Simulation summary

## C15 NbCr2 (Fd-3m), Ti substituting for Cr, 1 in 16
r2SCAN meta-GGA results
substitution energy: -0.32 eV

## NiCuZn2 (Pmmm), Fe substituting for Ni, under -2.4% of biaxial strain in the (010) plane ({001} on the underlying tetragonal axes), 1 in 8
r2SCAN meta-GGA results
remark: doubtful: it includes the strain energy of another functional's geometry
substitution energy: 0.78 eV

## YF3 (Pm-3m), Sn substituting for Y, 1 in 8
PET-OMat-S (machine-learned potential) results
substitution energy: 7.77 eV

## Ca2NiH4 (Cmmm), Cd substituting for Ca, 1 in 8
DFT (PBE) results
remark: doubtful: it includes the strain energy of another functional's geometry
substitution energy: 1.27 eV

## Bi3Te2S (P-3m1), O substituting for S, 1 in 6
r2SCAN+D3(BJ) results
substitution energy: -0.43 eV

## chalcopyrite BeGeP2, substitutional aluminum impurity at the beryllium site, 1 in every 8 substituted
DFT-LDA results
remark: doubtful: it includes the strain energy of another functional's geometry
substitution energy: 0.54 eV

## InSn (Pm-3m, No. 221), substitutional aluminum impurity at the indium site, 1 in every 16 substituted
PET-OMat-S (machine-learned potential) results
substitution energy: 0.29 eV

## Ga5InN6 (Cm, No. 8), substitutional carbon impurity at the nitrogen site (site 1 of 6), 1 in every 18 substituted
DFT (PBE) results
substitution energy: 3.16 eV

## tin(IV) nitride (I41/amd, No. 141), substitutional antimony impurity at the tin site (4-fold site), 1 in every 12 substituted
DFT (PBE) results
remark: doubtful
substitution energy: 1.23 eV

## ordered In0.5Ga0.375Al0.125N (P3m1, No. 156), substitutional zinc impurity at the indium site (site 2 of 4), 1 in every 12 substituted
DFT (PBEsol) results
substitution energy: 0.76 eV

## F6LiPt (R-3, No. 148), substitutional antimony impurity at the platinum site, 1 in every 4 substituted
revTPSS results
remark: doubtful: it includes the strain energy of another functional's geometry
substitution energy: -7.13 eV

## ordered In0.5Al0.5P0.5As0.5 (Pm, No. 6), substitutional magnesium impurity at the indium site (site 2 of 3), 1 in every 6 substituted
DFT-LDA results
remark: doubtful: it includes the strain energy of another functional's geometry
substitution energy: 0.10 eV

## CsO6Os2 (I41/amd, No. 141), substitutional hydrogen impurity at the oxygen site, 1 in every 24 substituted
r2SCAN+D3(BJ) results
substitution energy: 2.36 eV

## ordered GeTe0.25Se0.75 (R3m, No. 160), substitutional phosphorus impurity at the tellurium site, 1 in every 4 substituted
DFT (PBEsol) results
substitution energy: 0.23 eV

## AlGa5N3P3 (P3m1, No. 156), substitutional oxygen impurity at the nitrogen site (next to 4 Ga), 1 in every 12 substituted
SevenNet-l3i5 (machine-learned potential) results
substitution energy: -1.91 eV

## perovskite-type BLaRh3, substitutional phosphorus impurity at the boron site, 1 in every 8 substituted
DFT (PBEsol) results
substitution energy: -0.57 eV